{"compound": "Li4SeO5", "space_group": "C2/c", "method": "r2SCAN", "bulk modulus [GPa]": 75}
{"compound": "K2PtS2 (potassium platinum sulfide)", "space_group": "Immm", "method": "r2SCAN", "formation energy [eV per atom]": -1.1}
{"compound": "LiClO4·H2O", "space_group": "C2/c", "method": "G₀W₀@r2SCAN", "calculated excess of the least direct gap over the band gap by G0W0, before the exciton [eV]": 0.02}
{"compound": "Na2Y2CdTe5 (sodium yttrium cadmium telluride)", "space_group": "P3m1", "method": "r2SCAN+rVV10", "magnetic moment [μB per atom]": 0.0}
{"compound": "CeIrSi2", "space_group": "Cmcm", "method": "r2SCAN", "largest atomic moment [μB]": 0.66, "magnetisation [T]": 0.00, "size of the spin polarisation at Fermi level [%]": 0.0, "lead of parallel spins over the best other order [meV per magnetic atom]": -5}
{"compound": "Cs3PtI", "space_group": "P-6m2", "method": "r2SCAN+rVV10", "volume [Å³ per atom]": 46}
{"compound": "Li2CoMnO4 (lithium cobalt manganese oxide)", "space_group": "P2/m", "system": "double counting: following, kelvin: 600", "method": "PBEsol+DMFT at 600 K", "magnetic ions' share of the states at the poorer edge of that gap [%]": 5}
{"compound": "Cu2MoSe4 (copper molybdenum selenide)", "space_group": "P-42m", "method": "DD-r2SCANH with spin-orbit coupling", "calculated band gap [eV]": 1.5}